r2SCAN gives orthorhombic Ba3Ti2O7 (No. 44) a longest Ba–neighbour distance in the first coordination sphere of 2.882 Å.
HSE06 predicts that orthorhombic Ba4TiRuO8 (No. 65) (-1.5% uniaxial strain along [010]) has a longest Ba–neighbour distance in the first coordination sphere of 2.859 Å.
r2SCAN gives monoclinic Ba2Au2Zn (No. 12) (+1.6% biaxial strain in the (001) plane) a longest Ba–neighbour distance in the first coordination sphere of 3.618 Å and an out-of-plane strain ε⊥ for the (001) orientation of -1.889 %.
r2SCAN predicts that Ba3Mg2Cu2Bi4 (P-3m1) (+2% biaxial strain in the (0001) plane) (remark: doubtful) has a longest Ba–neighbour distance in the first coordination sphere of 3.666 Å.